Ga3SbS4 in I4/mmm, No. 139, (100)-oriented surface, 13.5 Å film | LDA | vacuum work function: 4.42 eV
Sr2MgB2O6 in C2/m, (100) surface, 11.8 Å film | PBE0@PBE | electron affinity (EA): 0.61 eV
HfWN2 in P-6m2, (11-20) surface, 7.3 Å film | PBE | density of states within about 0.2 eV of the Fermi energy: 0.546 states/eV per atom
GaB5As6 in Pmm2, No. 25, substitutional Pb impurity at the B site (Pb(B)) (site 3 of 3), 1 in 10 | r2SCAN+D3(BJ) | calculated energy separation between the highest filled and lowest empty states: 0.000 eV
TaMoC2 in P-6m2, No. 187, substitutional Nb impurity at the Ta site (Nb(Ta)), 25% Nb | r²SCAN | a-axis lattice constant: 2.977 Å | unit-cell parameter c: 5.699 Å | ⟨dNN⟩ (dopant site, 6-fold coordination): 2.275 Å | lattice volume change on a per-atom basis: 0.011 %
GeHf5N8 in Pm, No. 6, neutral Hf vacancy defect (v(Hf)) (site 3 of 5), 28-atom cell | LDA | calculated maximum bandgap in the neighbourhood of the Fermi energy: 0.891 eV | calculated energy separation between the highest filled and lowest empty states: 0.193 eV
In5As2Sb3 in Cm, No. 8, neutral Sb vacancy defect (v(Sb)) (site 1 of 3), 30-atom cell | PBE+D3 | calculated energy separation between the highest filled and lowest empty states: 0.000 eV
TaNbS2Se2 in P-6m2, No. 187, neutral Se vacancy defect (v(Se)), 24-atom cell | LDA (remark: doubtful) | density of states within about 0.4 eV of the Fermi energy: 0.525 states/eV per atom
CuSnO2 in P4mm, No. 99, isolated sheet, 2 layers | PBE+D3(BJ) (remark: doubtful: the k-mesh, or the interpolation on it, may be too coarse) | vacuum work function: 5.17 eV
In2PSb in R-3m, No. 166 | SevenNet-l3i5 (machine-learned potential) | E_form: -0.03 eV/atom
TaNbC in P3m1, No. 156 | PBEsol (remark: without LO-TO splitting) | ω_max(Γ): 651 cm⁻¹
B20 RuGe, (001)-oriented surface, 12.0 Å film | PET-MAD-S 1.6+D3(BJ) (machine-learned potential) | surface energy γ: 2.28 J m-2